r²SCAN+rVV10 gives single Cr atom on freestanding 1H-WSe₂ monolayer with two adjacent Se vacancies in the top Se layer (relaxed adsorption geometry, approach from above, periodic sheet of 79 atoms) an E_HOMO − E_vac (atom side) of -4.85 eV and a LUMO level, with the atom-side vacuum level as zero of -4.23 eV.
r²SCAN+rVV10 predicts that one Mg adatom on free-standing monolayer h-BN with a four-atom hole (one N and its three neighbours) whose 6 rim atoms are replaced by O (as adsorbed, periodic sheet model with 68 atoms) has an E_HOMO − E_vac (atom side) of -4.16 eV and a LUMO level, with the atom-side vacuum level as zero of -1.11 eV.
r²SCAN+rVV10 gives single Cr adatom on a defect-free, free-standing h-BN monolayer (as adsorbed, periodic sheet model with 72 atoms) an E_HOMO − E_vac (atom side) of -3.71 eV and a LUMO level, with the atom-side vacuum level as zero of -1.45 eV.
r²SCAN+rVV10 gives isolated Ga atom on defective free-standing ML 1T-HfSe₂ (one V_Se, upper Se sublayer) (relaxed adsorption geometry, approach from above, periodic sheet of 47 atoms) (remark: the spin state depends on the k-mesh) an E_HOMO − E_vac (atom side) of -4.93 eV and a LUMO level, with the atom-side vacuum level as zero of -4.81 eV.
r²SCAN+rVV10 predicts that one vanadium atom on an unsupported 1H-phase WSe₂ monolayer with one selenium vacancy on the upper side (relaxed adsorption geometry, approach from above, periodic sheet of 80 atoms) has an E_HOMO − E_vac (atom side) of -4.94 eV and a LUMO level, with the atom-side vacuum level as zero of -3.78 eV.
HSE06+rVV10 on r²SCAN+rVV10 geometries gives free-standing pristine monolayer 1T-SnS2 an E_HOMO − E_vac of -7.49 eV and an E_LUMO − E_vac of -4.97 eV.
r²SCAN+rVV10 predicts that one Zn atom on unsupported 1H-MoS₂ monolayer with three S columns removed around a single ring (as adsorbed, periodic sheet model with 75 atoms) has an E_HOMO − E_vac (atom side) of -5.61 eV and a LUMO level, with the atom-side vacuum level as zero of -4.81 eV.
r²SCAN+rVV10 gives one Re adatom on free-standing monolayer h-BN with a four-atom hole (one N and its three neighbours) whose 6 rim atoms are replaced by O (as adsorbed, periodic sheet model with 68 atoms) an E_HOMO − E_vac (atom side) of -4.06 eV and a LUMO level, with the atom-side vacuum level as zero of -2.28 eV.
r²SCAN+rVV10 predicts that one In atom on free-standing monolayer 1H-MoTe2 with two Te vacancies, one in each face and as close as they can be (where it lands, in a periodic sheet of 61 atoms) has an E_HOMO − E_vac (atom side) of -4.68 eV and a LUMO level, with the atom-side vacuum level as zero of -4.12 eV.
r²SCAN+rVV10 gives a lone aluminum (Al) atom on free-standing pristine monolayer 1H-MoS₂, lattice stretched 2% in both in-plane directions (as adsorbed, periodic sheet model with 81 atoms) (remark: the spin state depends on the k-mesh) an E_HOMO − E_vac (atom side) of -4.62 eV and a LUMO level, with the atom-side vacuum level as zero of -4.54 eV.
r²SCAN+rVV10 gives one Cu atom on free-standing monolayer 1H-MoS2 with O in place of both S atoms of one column (where it lands, in a periodic sheet of 81 atoms) an E_HOMO − E_vac (atom side) of -4.47 eV and a LUMO level, with the atom-side vacuum level as zero of -4.29 eV.
r²SCAN+rVV10 gives K adatom on free-standing O-doped 1H-WSe₂ monolayer (one upper-face Se replaced by O) (relaxed adsorption geometry, approach from above, periodic sheet of 81 atoms) (remark: the spin state depends on the k-mesh) an E_HOMO − E_vac (atom side) of -3.14 eV and a LUMO level, with the atom-side vacuum level as zero of -3.07 eV.
r²SCAN+rVV10 gives one potassium atom on an unsupported, defect-free monolayer of 1T-SnS₂ (as adsorbed, periodic sheet model with 48 atoms) (remark: the spin state depends on the k-mesh) an E_HOMO − E_vac (atom side) of -4.05 eV and a LUMO level, with the atom-side vacuum level as zero of -3.95 eV.
HSE06+rVV10 on r²SCAN+rVV10 geometries gives isolated Sb atom on defective free-standing ML 1T-PtSe₂ (one V_Se, upper Se sublayer) (relaxed adsorption geometry, approach from above, periodic sheet of 47 atoms) an E_HOMO − E_vac (atom side) of -5.73 eV and a LUMO level, with the atom-side vacuum level as zero of -5.37 eV.
HSE06+rVV10 on r²SCAN+rVV10 geometries gives a lone tungsten (W) atom on free-standing pristine monolayer 1H-WSe₂, lattice stretched 4% in both in-plane directions (as adsorbed, periodic sheet model with 81 atoms) an E_HOMO − E_vac (atom side) of -4.67 eV and a LUMO level, with the atom-side vacuum level as zero of -4.30 eV.
HSE06+rVV10 on r²SCAN+rVV10 geometries gives one Mn atom on free-standing pristine monolayer 1T-HfSe2 (where it lands, in a periodic sheet of 48 atoms) an E_HOMO − E_vac (atom side) of -4.99 eV and a LUMO level, with the atom-side vacuum level as zero of -4.58 eV.
HSE06+rVV10 on r²SCAN+rVV10 geometries gives one lithium atom on an unsupported 1H-phase MoSe₂ monolayer with one selenium vacancy on the upper side (relaxed adsorption geometry, approach from above, periodic sheet of 80 atoms) an E_HOMO − E_vac (atom side) of -5.22 eV and a LUMO level, with the atom-side vacuum level as zero of -4.02 eV.
HSE06+rVV10 on r²SCAN+rVV10 geometries gives one Y atom on free-standing monolayer h-BN with a four-atom hole (one N and its three neighbours) whose 6 rim atoms are replaced by O (where it lands, in a periodic sheet of 68 atoms) an E_HOMO − E_vac (atom side) of -2.46 eV and a LUMO level, with the atom-side vacuum level as zero of -1.46 eV.
HSE06+rVV10 on r²SCAN+rVV10 geometries gives one rhenium atom on free-standing monolayer 1H-MoS₂ with a vacancy of one molybdenum and all its six sulfur neighbours (as adsorbed, periodic sheet model with 74 atoms) an E_HOMO − E_vac (atom side) of -6.10 eV and a LUMO level, with the atom-side vacuum level as zero of -5.21 eV.
r²SCAN+rVV10 gives K (single atom) / free-standing 1L h-BN with tetravacancy (1 N + 3 adjacent atoms missing) (as adsorbed, periodic sheet model with 68 atoms) an E_HOMO − E_vac (atom side) of -5.40 eV and a LUMO level, with the atom-side vacuum level as zero of -4.68 eV.
r²SCAN+rVV10 predicts that one Rh atom on free-standing monolayer h-BN with a six-atom hole (one ring) whose 6 rim atoms each carry one H (where it lands, in a periodic sheet of 72 atoms) has an E_HOMO − E_vac (atom side) of -4.25 eV and a LUMO level, with the atom-side vacuum level as zero of -2.70 eV.
r²SCAN+rVV10 gives isolated Sb atom on defective free-standing ML 1T-SnS₂ (one V_S, upper S sublayer) (relaxed adsorption geometry, approach from above, periodic sheet of 47 atoms) an E_HOMO − E_vac (atom side) of -6.22 eV and a LUMO level, with the atom-side vacuum level as zero of -5.58 eV.
HSE06+rVV10 on r²SCAN+rVV10 geometries predicts that isolated Sr atom on a suspended pristine 1H-WS₂ monolayer (as adsorbed, periodic sheet model with 81 atoms) (remark: the spin state depends on the k-mesh) has an E_HOMO − E_vac (atom side) of -3.54 eV and a LUMO level, with the atom-side vacuum level as zero of -3.30 eV.
HSE06+rVV10 on r²SCAN+rVV10 geometries gives single Ti atom on freestanding 1H-MoSe₂ monolayer with an Se divacancy formed by removing the top and bottom Se atoms of one column (as adsorbed, periodic sheet model with 79 atoms) an E_HOMO − E_vac (atom side) of -5.51 eV and a LUMO level, with the atom-side vacuum level as zero of -3.92 eV.